a MgV₂O₆(110) slab [C2/m, monoclinic] (9.6 Å thick film) was studied in DFT-r2SCAN, where its calculated band gap equals 2.85 eV.
A slab cut parallel to the (001) plane of YN (~7 Å thick, outermost Y replaced by In) was studied in HSE03, where its calculated band gap equals 0.00 eV.